First-principles data

[DFT-r2SCAN] AlIn3P3As (space group R3m): theoretical largest eigenvalue gap in the neighborhood of the Fermi level = 1.068 eV, theoretical electronic gap between occupied and empty levels = 1.068 eV
[DFT-r2SCAN] zinc-blende GaAs (space group F-43m), In substituting for Ga, 1 in 27: theoretical largest eigenvalue gap in the neighborhood of the Fermi level = 0.890 eV, theoretical electronic gap between occupied and empty levels = 0.890 eV; vs lab value: undoped GaAs (F-43m): band gap = 1.35 eV (direct)
[LC-ωPBE] Sr2Cs2PAs (space group P4mm): theoretical largest eigenvalue gap in the neighborhood of the Fermi level = 6.197 eV, theoretical electronic gap between occupied and empty levels = 6.197 eV, G_Hill = 10.10 GPa, VRH-averaged elastic modulus E = 26.26 GPa, stiffness matrix element C11 = 44.12 GPa, stiffness matrix element C12 = 6.29 GPa
[DFT-r2SCAN] Zn5HgS4Se2 (space group P3m1), As substituting for S (As(S)) (site 1 of 4), 1 of 16 replaced (remark: doubtful: the moment doesn't fit the electron count, so bands are partly filled on this k-mesh): theoretical largest eigenvalue gap in the neighborhood of the Fermi level = 1.191 eV, theoretical electronic gap between occupied and empty levels = 0.000 eV